DFT results

| Crystal | Space group | System | Theory | Work function [eV] |
|---|---|---|---|---|
| Co | - | (001) film, about 10 Å thick | DFT (PBEsol) | 4.8 |
| PtZrSi2(100) surface | Pmn21 | 4.1 Å film | DFT (PBEsol) | 4.5 |
| ReMoS2Se2 | Cm | sheet, 1 layer | DFT-LDA | 4.3 |
| RhRu(100) surface | C2 | 9.1 Å film | DFT (PBEsol) | 4.9 |